Calculated properties

Calculations on a bilayer with SrFI on top of molybdenum trioxide with r²SCAN+rVV10 (remark: unreliable, as it has next to no gap) yield an interface binding energy of 7.01 meV Å⁻², an interlayer distance of 3.20 Å and an interfacial dipole shift of -0.0547 eV.

With r²SCAN+rVV10, we obtain for a bilayer with zirconium diselenide on top of MoTeS an interface binding energy of 15.7 meV Å⁻², an interlayer distance of 3.35 Å and an interfacial dipole shift of -0.00260 eV.

Calculations on a bilayer with SiH on top of phosphorene with r²SCAN+rVV10 yield an interface binding energy of 10.4 meV Å⁻², an interlayer distance of 2.70 Å and an interfacial dipole shift of -0.0298 eV.

Calculations on a bilayer with indium oxychloride on top of platinum diselenide with r²SCAN+rVV10 yield an interface binding energy of 10.3 meV Å⁻², an interlayer distance of 3.41 Å and an interfacial dipole shift of -0.0302 eV.

Calculations on PtSe2 on InSe with r²SCAN+rVV10 yield an interface binding energy of 12.9 meV Å⁻², an interlayer distance of 3.47 Å and an interfacial dipole shift of 0.0204 eV.

Calculations on a bilayer with magnesium hydroxide on top of zirconium nitride iodide with r²SCAN+rVV10 yield an interface binding energy of 12.9 meV Å⁻², an interlayer distance of 2.81 Å and an interfacial dipole shift of -0.0432 eV.

Calculations on a bilayer with yttrium oxyiodide on top of platinum dioxide with r²SCAN+rVV10 yield an interface binding energy of 13.4 meV Å⁻², an interlayer distance of 3.19 Å and an interfacial dipole shift of -0.151 eV.

With r²SCAN+rVV10, we obtain for SnSb2Te4 on ZrS3 an interface binding energy of 15.7 meV Å⁻², an interlayer distance of 3.50 Å and an interfacial dipole shift of -0.0835 eV.

Calculations on a bilayer with WSeTe on top of molybdenum sulfide selenide with r²SCAN+rVV10 yield an interface binding energy of 18.1 meV Å⁻², an interlayer distance of 3.63 Å and an interfacial dipole shift of -0.177 eV.

With r²SCAN+rVV10, we obtain for SnO on Mo0.5W0.5Te2 an interface binding energy of 13.1 meV Å⁻², an interlayer distance of 3.96 Å and an interfacial dipole shift of -0.0107 eV.

With r²SCAN+rVV10, we obtain for a bilayer with phosphorene on top of copper tungsten sulfide an interface binding energy of 14.4 meV Å⁻², an interlayer distance of 3.34 Å and an interfacial dipole shift of 0.0125 eV.

Calculations on a bilayer with W0.5Mo0.5Se2 on top of molybdenum sulfide selenide with r²SCAN+rVV10 yield an interface binding energy of 17.5 meV Å⁻², an interlayer distance of 3.46 Å and an interfacial dipole shift of -0.0626 eV.

With r²SCAN+rVV10, we obtain for a bilayer with tin selenide on top of lead iodide an interface binding energy of 13.1 meV Å⁻², an interlayer distance of 3.56 Å and an interfacial dipole shift of 0.0768 eV.

Calculations on a bilayer with scandium oxybromide on top of hafnium trisulfide with r²SCAN+rVV10 yield an interface binding energy of 12.2 meV Å⁻², an interlayer distance of 3.44 Å and an interfacial dipole shift of -0.0336 eV.

With r²SCAN+rVV10, we obtain for WSTe on ZrNI (remark: unreliable, as it has next to no gap) an interface binding energy of 16.6 meV Å⁻², an interlayer distance of 3.88 Å and an interfacial dipole shift of -0.0480 eV.

Calculations on a bilayer with molybdenum diselenide on top of ZrSeS with r²SCAN+rVV10 yield an interface binding energy of 15.4 meV Å⁻², an interlayer distance of 3.41 Å and an interfacial dipole shift of -0.0633 eV.

With r²SCAN+rVV10, we obtain for a bilayer with antimonene on top of tungsten diselenide an interface binding energy of 13.8 meV Å⁻², an interlayer distance of 3.71 Å and an interfacial dipole shift of 0.00328 eV.

Calculations on a bilayer with scandium oxybromide on top of tungsten sulfoselenide with r²SCAN+rVV10 yield an interface binding energy of 12.4 meV Å⁻², an interlayer distance of 3.44 Å and an interfacial dipole shift of -0.0676 eV.

With r²SCAN+rVV10, we obtain for a bilayer with MoTeS on top of MoSTe (remark: unreliable, as it has next to no gap) an interface binding energy of 18.5 meV Å⁻², an interlayer distance of 3.61 Å and an interfacial dipole shift of 0.439 eV.

Calculations on a bilayer with hafnium disulfide on top of bismuth selenide with r²SCAN+rVV10 yield an interface binding energy of 13.5 meV Å⁻², an interlayer distance of 3.32 Å and an interfacial dipole shift of 0.0413 eV.

With r²SCAN+rVV10, we obtain for arsenene on MoS2 an interface binding energy of 14.4 meV Å⁻², an interlayer distance of 3.53 Å and an interfacial dipole shift of -0.0503 eV.

With r²SCAN+rVV10, we obtain for Mo0.25W0.75Se2 on PtSeS an interface binding energy of 16.3 meV Å⁻², an interlayer distance of 3.41 Å and an interfacial dipole shift of -0.152 eV.

With r²SCAN+rVV10, we obtain for a bilayer with MoTeS on top of WSi2N4 an interface binding energy of 19.6 meV Å⁻², an interlayer distance of 3.35 Å and an interfacial dipole shift of 0.122 eV.

Calculations on a bilayer with PtSSe on top of arsenene with r²SCAN+rVV10 yield an interface binding energy of 13.1 meV Å⁻², an interlayer distance of 3.58 Å and an interfacial dipole shift of 0.0529 eV.

Calculations on a bilayer with hafnium disulfide on top of MoSi2N4 with r²SCAN+rVV10 yield an interface binding energy of 16.8 meV Å⁻², an interlayer distance of 3.30 Å and an interfacial dipole shift of 0.102 eV.

Calculations on a bilayer with MoSi2N4 on top of magnesium thioaluminate with r²SCAN+rVV10 yield an interface binding energy of 15.9 meV Å⁻², an interlayer distance of 3.23 Å and an interfacial dipole shift of -0.0638 eV.

With r²SCAN+rVV10, we obtain for a bilayer with magnesium chloride on top of hafnium nitride chloride an interface binding energy of 10.8 meV Å⁻², an interlayer distance of 3.36 Å and an interfacial dipole shift of -0.00578 eV.

Calculations on a bilayer with lanthanum oxychloride on top of gallium germanium telluride with r²SCAN+rVV10 yield an interface binding energy of 11.1 meV Å⁻², an interlayer distance of 3.58 Å and an interfacial dipole shift of -0.0568 eV.

With r²SCAN+rVV10, we obtain for In2Se3-oct on SnS2 an interface binding energy of 12.2 meV Å⁻², an interlayer distance of 3.46 Å and an interfacial dipole shift of 0.0341 eV.

Calculations on a bilayer with SnSb2Te4 on top of MoSi2N4 with r²SCAN+rVV10 yield an interface binding energy of 16.3 meV Å⁻², an interlayer distance of 3.54 Å and an interfacial dipole shift of 0.152 eV.

Calculations on a bilayer with bismuth oxychloride on top of molybdenum disulfide with r²SCAN+rVV10 yield an interface binding energy of 14.0 meV Å⁻² and an interlayer distance of 3.33 Å.

With r²SCAN+rVV10, we obtain for a bilayer with GeBi2Te4 on top of MoSi2N4 an interface binding energy of 16.3 meV Å⁻², an interlayer distance of 3.55 Å and an interfacial dipole shift of 0.134 eV.